{"compound": "Ca7AgCu6O12Cl4", "space_group": "Amm2, orthorhombic", "method": "r²SCAN+rVV10", "largest atomic moment [μB]": 0.41, "magnetisation [T]": 0.02, "size of the spin polarisation at Fermi level [%]": 7}
{"compound": "Hf8Pd9Sn7", "space_group": "F-43m", "method": "DFT (r2SCAN)", "net moment [μB/atom]": 0.00}